Simulation summary

G0W0@ωB97X-D3(BJ)//ωB97X-D3(BJ) run on gaseous AsOBr3, name: tribromooxoarsenic (remark: not checked against measurements) finished: binding energy of occupied level 9, counted from the highest, with levels of like energy grouped = 25.1 eV, binding energy of occupied level 10, counted from the highest, with levels of like energy grouped = 26.1 eV, binding energy of occupied level 11, counted from the highest, with levels of like energy grouped = 29.9 eV